DFT results

formula	symmetry	functional	result
ordered Ba₀.₇₅Ca₀.₂₅S	Cmmm	the study of doping limits (r²SCAN+rVV10, against HSE06's band edges)	p-type pinning energy relative to the VBM -0.11 eV; n-type Fermi-level pinning position below the conduction band edge -1.21 eV
Ge2WN4	P63/mmc	the study of doping limits (r²SCAN+rVV10, against HSE06's band edges)	p-type pinning energy relative to the VBM -1.35 eV
defect chalcopyrite ZnAl₂Te₄	-	the study of doping limits (r²SCAN+rVV10, against HSE06's band edges)	p-type pinning energy relative to the VBM 0.49 eV; n-type Fermi-level pinning position below the conduction band edge 0.58 eV; lower of the two doping limits, each measured into the gap from its band edge 0.49 eV
RbAc₆P₅Te₂	R-3m	the study of doping limits (r²SCAN, against HSE06's band edges)	p-type pinning energy relative to the VBM 0.65 eV; n-type Fermi-level pinning position below the conduction band edge -1.49 eV
LiBaP	P63/mmc	the study of doping limits (r²SCAN+rVV10, against HSE06's band edges)	p-type pinning energy relative to the VBM -0.27 eV; n-type Fermi-level pinning position below the conduction band edge -0.26 eV
AgZn₂AlO₄	Pmn2₁	the study of doping limits (r²SCAN, against HSE06's band edges)	p-type pinning energy relative to the VBM 1.10 eV; n-type Fermi-level pinning position below the conduction band edge 0.24 eV; lower of the two doping limits, each measured into the gap from its band edge 0.24 eV
Ca4(CN2)N2	Pnma	the study of doping limits (r²SCAN+rVV10, against HSE06's band edges)	p-type pinning energy relative to the VBM 0.57 eV; n-type Fermi-level pinning position below the conduction band edge 0.34 eV; higher of the two doping limits, each measured into the gap from its band edge 0.57 eV
CuSc₃SiS₇	P6₃	the study of doping limits (r²SCAN, against HSE06's band edges)	p-type pinning energy relative to the VBM 0.80 eV; n-type Fermi-level pinning position below the conduction band edge 0.85 eV; lower of the two doping limits, each measured into the gap from its band edge 0.80 eV
Sr₂SnO₄	P4₂/ncm	the study of doping limits (r²SCAN, against HSE06's band edges)	p-type pinning energy relative to the VBM 0.95 eV; n-type Fermi-level pinning position below the conduction band edge 0.18 eV
TeSe₃	P3₁21	the study of doping limits (r²SCAN+rVV10, against HSE06's band edges)	p-type pinning energy relative to the VBM -0.34 eV
Zn3WN4	Pmn21	the study of doping limits (r²SCAN+rVV10, against HSE06's band edges)	p-type pinning energy relative to the VBM 0.86 eV; n-type Fermi-level pinning position below the conduction band edge 0.45 eV
CdInAsTe	R3m	the study of doping limits (r²SCAN+rVV10, against HSE06's band edges)	p-type pinning energy relative to the VBM 0.19 eV; n-type Fermi-level pinning position below the conduction band edge -0.88 eV
Cu₄Si₅O₁₂	I-4	the study of doping limits (r²SCAN, against HSE06's band edges)	p-type pinning energy relative to the VBM -0.84 eV
RbZn₄As₃	P4/mmm	the study of doping limits (r²SCAN+rVV10, against HSE06's band edges)	p-type pinning energy relative to the VBM -0.85 eV; n-type Fermi-level pinning position below the conduction band edge -0.07 eV
Ba₂SnO₃	P2₁/c	the study of doping limits (r²SCAN, against HSE06's band edges)	p-type pinning energy relative to the VBM 0.62 eV
In4Se3	Pnnm	the study of doping limits (r²SCAN+rVV10, against HSE06's band edges)	p-type pinning energy relative to the VBM 0.27 eV; n-type Fermi-level pinning position below the conduction band edge -0.22 eV
Zn₈Te₂Se₅S	P3m1	the study of doping limits (r²SCAN, against HSE06's band edges)	p-type pinning energy relative to the VBM -1.07 eV; n-type Fermi-level pinning position below the conduction band edge -0.07 eV
GeSi9	I-4	the study of doping limits (r²SCAN, against HSE06's band edges)	p-type pinning energy relative to the VBM -1.41 eV; n-type Fermi-level pinning position below the conduction band edge -1.27 eV
BaHgS₂	Pmc2₁	the study of doping limits (r²SCAN, against HSE06's band edges)	p-type pinning energy relative to the VBM 0.47 eV; n-type Fermi-level pinning position below the conduction band edge 0.10 eV; lower of the two doping limits, each measured into the gap from its band edge 0.10 eV
K2SiP2	Ibam	the study of doping limits (r²SCAN, against HSE06's band edges)	p-type pinning energy relative to the VBM -0.70 eV; n-type Fermi-level pinning position below the conduction band edge -0.18 eV; higher of the two doping limits, each measured into the gap from its band edge -0.18 eV
Zn2PtO4	Cm	the study of doping limits (r²SCAN, against HSE06's band edges)	p-type pinning energy relative to the VBM 1.04 eV; n-type Fermi-level pinning position below the conduction band edge 1.15 eV; lower of the two doping limits, each measured into the gap from its band edge 1.04 eV
MgCd₂ZnS₄	I-4	the study of doping limits (r²SCAN+rVV10, against HSE06's band edges)	p-type pinning energy relative to the VBM 0.10 eV; n-type Fermi-level pinning position below the conduction band edge -0.30 eV
TeO₃	Pnma	the study of doping limits (r²SCAN, against HSE06's band edges)	p-type pinning energy relative to the VBM 1.12 eV; n-type Fermi-level pinning position below the conduction band edge -2.03 eV
BaHfTeSe2	Pnma	the study of doping limits (r²SCAN+rVV10, against HSE06's band edges)	p-type pinning energy relative to the VBM -0.62 eV; n-type Fermi-level pinning position below the conduction band edge -0.50 eV
SrCa₃Cu₄N₄	P-4m2	the study of doping limits (r²SCAN, against HSE06's band edges)	p-type pinning energy relative to the VBM -0.66 eV; n-type Fermi-level pinning position below the conduction band edge -0.96 eV
ordered Mg₀.₅Zn₀.₅O	Pna2₁	the study of doping limits (r²SCAN, against HSE06's band edges)	p-type pinning energy relative to the VBM 0.19 eV; n-type Fermi-level pinning position below the conduction band edge -1.11 eV
CaB₆	Pm-3m	the study of doping limits (r²SCAN+rVV10, against HSE06's band edges)	p-type pinning energy relative to the VBM -1.46 eV; n-type Fermi-level pinning position below the conduction band edge -2.36 eV
InTe	P63/mmc	the study of doping limits (r²SCAN+rVV10, against HSE06's band edges)	p-type pinning energy relative to the VBM -0.81 eV
CdIn₂SnN₄	Pc	the study of doping limits (r²SCAN+rVV10, against HSE06's band edges)	p-type pinning energy relative to the VBM 1.97 eV; n-type Fermi-level pinning position below the conduction band edge -1.72 eV
Y₂Ge₃S₃Br₃	P-31m	the study of doping limits (r²SCAN+rVV10, against HSE06's band edges)	p-type pinning energy relative to the VBM 0.18 eV
WB2S4	P-6	the study of doping limits (r²SCAN+rVV10, against HSE06's band edges)	p-type pinning energy relative to the VBM -1.17 eV
ordered WSe₀.₅S₁.₅	P6₃/mmc	the study of doping limits (r²SCAN+rVV10, against HSE06's band edges)	p-type pinning energy relative to the VBM -1.72 eV; n-type Fermi-level pinning position below the conduction band edge -1.06 eV